Computed values

Formula; Space group; Case; experimental value; Functional; Remark; Average electron effective mass [m_0]
O₅SbTa; Pm; -; -; DFT-PBE; -; 0.50
CdS₄Zn₃; P3m1; +6.75% shear strain between [0001] and [11-20]; -; revPBE+D3(BJ); -; 0.17
MgPbCl2Br2; Cm; -; -; GLLB-SC; -; 1.22
GeO₆SrTi₂; P4mm; -; -; DFT-r2SCAN; doubtful; 1.06
GaH₄Rb; I4̄m2; +3% shear strain between [001] and [110]; -; DFT-PBEsol; -; 0.38
C₄HfSi₃; P3m1; at 3 GPa; -; GFN1-xTB (tight binding); doubtful; 2.89
Br₃Cl₃CsPtTl; R3m; -; -; DFT (LDA); -; 0.46
Hf₂NbO₈Sc; Cmm2; -; -; DFT-PBE; doubtful; 1.04
Ag₄Br₅Na; C2/m; +2.4% biaxial strain in the (001) plane; -; GFN1-xTB (tight binding); -; 0.53
carborundum (SiC); P6̄m2; -1% uniaxial strain along [1-100]; unstrained SiC (phase not stated): electron mass = 0.6 m_e (mean value); r2SCAN+rVV10; -; 0.42
Al₄PbSrTe₈; P422; -; -; DFT-PBE; -; 0.27
O₇Si₂SnZn; C2; -; -; DFT-PBEsol; -; 0.38
Mg₂O₆SiSn; Cc; on the lattice of Mg2GeSiO6; -; AM05; -; 0.39
C₂HfSi; P6₃mc; +1.6% biaxial strain in the (0001) plane, other dimensions held; -; DFT-PBE; -; 0.34
CdSe₃Zn₂; P3m1; +1.5% uniaxial strain along [11-20]; -; DFT (LDA); -; 0.06
GaAl3N4; Pm; +1% biaxial strain in the (010) plane; -; DFT (LDA); -; 0.28
ScGe2SbSe5; P3m1; -; -; rev-vdW-DF2; doubtful; 0.58
GaMgO₄Sc; Imma; -; -; DFT (LDA); -; 0.34
Ca4CSeI2; C2/m; -; -; DFT (LDA); -; 0.52
Bi₃LaO₈; Cm; +3% biaxial strain in the (100) plane; -; DFT-PBEsol; -; 1.70
Al₂SSe; R3m; at 1.5 GPa; -; r2SCAN+rVV10; -; 0.47
Zn5S3SeTe; Imm2; -1.5% biaxial strain in the (001) plane, other dimensions held; -; DFT-r2SCAN; -; 0.17
Cd3MgSe3Te; P3m1; -; -; GLLB-SC; -; 0.13
silver tetrafluoroaurate (AgAuF₄); I4/mcm; on the lattice of NaAuF4; -; PBE+D3(BJ); -; 1.33